First-principles data

Within DFT (r2SCAN), Ba3 Ga1 N3 (space group #63) is found to have a computed band gap of 0.87 eV.
Within r2SCAN+rVV10, the (201) surface of Se2 Te1 (space group #5) is found to have a surface energy of 0.28 J/m2.
The (310) surface of ordered Mg0.8Cd0.2O (space group #87) was studied in DFT (r2SCAN), where its surface energy equals 0.94 J/m2.
Within r2SCAN+U, Ca3 Mo1 O6 (space group #146) is found to have a density of 3.91 g/cm³ and an energy above competing phases of 28 meV/atom.
The (111) surface of Ga2 Ir2 Sn1 (space group #60) was studied in DFT (r2SCAN), where its surface energy equals 1.43 J/m2.
Within r2SCAN+rVV10, Hf3Sn5O16 (space group C2) is found to have a volume of 11.9 Å³/atom.
The (110) surface of TiVMnFe (space group F-43m) was studied in DFT (r2SCAN), where its surface energy equals 2.14 J/m2.
K2PdSe2 (space group Immm) (start: HSE06) was studied in G0W0 from HSE06, where its least direct gap by G0W0 from HSE06 equals 2.95 eV and its excess of the least direct gap over the band gap by G0W0 from HSE06 equals 0.55 eV.
Within DFT (r2SCAN), Cs2 O2 Zn1 (space group #139) is found to have a bulk modulus of 26 GPa.
Within DFT (r2SCAN), the (001) surface of Na2 O5 Se2 (space group #11) is found to have a surface energy of 0.08 J/m2.
Cu2 Li1 S4 Ta1 (space group #111) was studied in r2SCAN+rVV10, where its density equals 4.16 g/cm³, its energy above competing phases equals 35 meV/atom and its cohesive energy equals 4.71 eV/atom.
Within hybrid DFT (HSE06), O4 Po1 Te1 (space group #19) is found to have a computed band gap of 3.18 eV.
Within DFT (r2SCAN), the (111) surface of C1 W1 (space group #221) is found to have a work function of 5.23 eV. Experiment gives C1 W1 (P-6m2) a work function of 4.3 eV (approximate value).
Within DFT (r2SCAN), Mo1 N2 Ni1 (space group #187) is found to have a volume of 10.9 Å³/atom.
The (001) surface of γ-MoTe2 (slab: large) was studied in DFT (r2SCAN), where its adsorption energy of O by r2SCAN equals 2.19 eV, its adsorption energy of OOH by r2SCAN equals 4.37 eV and its adsorption energy of O less that of OOH by r2SCAN equals -2.17 eV.
Within DFT (r2SCAN), Be27 S26 Te1 (space group #216) is found to have a net moment of 0.00 μB/atom.
Cu7 N16 Ta7 Tc1 Ti1 (space group #12) was studied in hybrid DFT (HSE06), where its computed band gap equals 1.19 eV.
Cs2 S2 (space group #55) was studied in r2SCAN+rVV10, where its bulk modulus equals 18 GPa.
S4 Si1 Zr3 (space group #166) was studied in DFT (r2SCAN), where its shear modulus equals 19 GPa and its Young's modulus equals 48 GPa.
Within r2SCANh, Ba7 Cu1 Nb16 O48 (space group #6) is found to have a computed band gap of 2.51 eV.
Ca2NF (space group I41/amd) was studied in hybrid DFT (HSE06), where its volume equals 15.5 Å³/atom.
Within DFT (r2SCAN), As2 Mg2 Sr1 (space group #164) is found to have a shear modulus of 40 GPa and a Young's modulus of 95 GPa.
Within r2SCAN+rVV10, Sb6As8Te21 (space group P31c) is found to have a barrier to sliding of 1.30 meV/Å².
Within hybrid DFT (HSE06), ZnSCl2 (space group C2) is found to have a computed least direct gap of 4.18 eV.